[r²SCAN] pseudobrookite Ti₂MgO₅ (001) surface, 15.2 Å thin film: EA = 3.86 eV
[SevenNet-0 (machine-learned potential)] In₂Sc₄Y₂CN₇ (space group I4̄2m, No. 121), pair in the middle configuration: pair binding energy (negative = bound) = 0.141 eV